With LDA, we obtain for a (001)-oriented slab of intermetallic RhCo (about 8 Å thick ({10-11} on the underlying hexagonal axes)) a theoretical band gap of 0.0 eV.
With GGA-PBE, we obtain for substitutional indium on the tin site (next to 3 Ge and 1 Sn) in Ge3SiSn2 (P3m1, No. 156) (1 in 12) a ΔE_sub of -0.1 eV.
Calculations on a neutral In vacancy in spinel MgIn2O4 (Fd-3m) (28-atom cell) with PBE+D3(BJ) yield a maximum site-projected spin moment of 0.483 μ_B.
Calculations on C2SbV (R3m, No. 160) with PBE+D3(BJ) yield a V/N of 16 Å³/atom.